Calculated properties

## monoclinic ordered BeSnP₀.₅As₁.₅ (C2, monoclinic), biaxially strained by +1.5% in the (001) plane
r2SCAN results
lowest optical phonon at the zone centre (negative if imaginary): 89.04 cm⁻¹

## rhombohedral ordered Ge₀.₅Si₀.₅C (R3m, rhombohedral), external pressure of 5 GPa
r²SCAN50 results
computed band gap: 3.3 eV

## trigonal Ta₃Mo₃Al₂C₄ (P3̄m1, trigonal)
PBEsol results
lowest optical phonon at the zone centre (negative if imaginary): 54.96 cm⁻¹

## L12 TiCo₃ (Pm3̄m, cubic), under biaxial strain of -3.6% in the (111) plane, other dimensions fixed
r2SCAN results
remark: doubtful
computed band gap: 0.0 eV

## trigonal CdPb₂Se₃ (P3̄m1, trigonal)
HISS+SOC results
volume: 27 Å³ per atom

## tetragonal CsLiCdSe₂ (I4̄m2, tetragonal)
MACE-MPA-0+D3(BJ) (machine-learned potential) results
volume: 28 Å³ per atom

## orthorhombic MgCdHgTe₃ (Imm2, orthorhombic)
PBEsol results
remark: doubtful
mean electronic relative permittivity: 9.322
mean lattice thermal conductivity at 300 K: 1.560 W/(m K)
mean lattice thermal conductivity at 300 K with a single isotope of each element: 1.574 W/(m K)
long-wavelength refractive index (mean over directions): 3.053

## CdI2-type CaI₂ (P3̄m1, trigonal)
r²SCAN+D3(BJ) results
volume: 40 Å³ per atom

## CoNiCu4 (P4/mmm)
r2SCAN results
energy of formation: 0.1 eV per atom

## tetragonal ordered In₀.₅Ga₀.₅P (P4̄m2, tetragonal), superlattice period 3 + 3
PBEsol results
mean lattice thermal conductivity at 300 K: 27.40 W/(m K)
lattice thermal conductivity across the c axis at 300 K: 30.72 W/(m K)
lattice thermal conductivity along the c axis at 300 K: 20.76 W/(m K)
mean lattice thermal conductivity at 300 K with a single isotope of each element: 28.10 W/(m K)

## Ti3MoWAl (I4/mmm)
HSEsol results
volume: 16 Å³ per atom

## trigonal Ga₃N₂As (P3m1, trigonal)
HSE06 results
density of states within about 0.4 eV of the Fermi level: 0.057 states/eV per atom

## monoclinic Sn₆S₃SeTe₂ (C2/m, monoclinic)
PBEsol results
energy of formation: -0.4 eV per atom

## Li6NI3 (P-3m1)
PBEsol results
hole mass (harmonic mean over directions): 1.173 m_e
shear modulus (Hill average): 17.75 GPa
Young's modulus (Hill average): 44.31 GPa
elastic constant C11: 52.96 GPa
elastic constant C12: 22.99 GPa

## monoclinic CsRbLi₂SnSe₄ (P2, monoclinic)
HSE06 results
energy of formation: -1.1 eV per atom

## BaCaSi4 (P-3m1)
rSCAN results
density of states within about 0.2 eV of the Fermi level: 0.215 states/eV per atom